Formula & Case & Theory & Remark & ⁷³Ge Fermi contact hyperfine interaction [MHz] & ⁷³Ge dipolar hyperfine constant T (A∥ = a_iso + 2T) [MHz] \\
\hline
diamond-cubic Ge & platinum substitutional, at the measured lattice, charge -1, spin 1/2, about Cs symmetry, nucleus: Ge with 4 Ge at 2.45 Å, 6.26 Å from the atom with the most spin, mean of 2 alike & r²SCAN on HSE06 geometries & sensitive to the k-mesh; rough, as it's sensitive to the k-mesh; the isotropic part lacks core polarization & -6.86 & -0.70 \\